α-cristobalite SiO2(101) with 4.9 single silanols per nm², band of the Si-O stretch of OH bonded to Si (mixed with the bend of OH bonded to Si; the lower in wavenumber of 2 such; one mode per cell) at the reacting site after the step Hf-O-H* + SiH3(NiPr2) → Hf-O-SiH3* + HNiPr2 (earlier: HfCl4 binds at O-H and loses Cl as HCl, then H2O replaces the grafted group's Cl with OH, releasing HCl (three times)), 1.6 nm² cell; PBEsol (remark: the product may have lower forms); mean bond distance of the stretching bonds 1.621 angstrom